## tetragonal (P42/nmc) HfO2 with Dy on 12.5% of the cation sites and compensating vacancies on 3.12% of the O sites, stress-free, one quasi-random Hf28Dy4O62 cell
r2SCAN+rVV10 results
remark: the tetragonal cell is distorted, and is tetragonal only on average
mean Bader charge of Dy: 2.22 e
mean Bader charge of Hf: 2.73 e
mean Bader charge of O: -1.38 e

## HfO2 + 18.8 at.% Dy (cation basis), orthorhombic Pbca, antipolar, with 4.69% of O sites empty to balance the dopant charge, stress-free, Hf26Dy6O61 SQS supercell, one configuration
r2SCAN+rVV10 results
remark: a more distorted form of the stress-free antipolar phase is lower
mean Bader charge of Dy: 2.20 e
mean Bader charge of Hf: 2.72 e
mean Bader charge of O: -1.37 e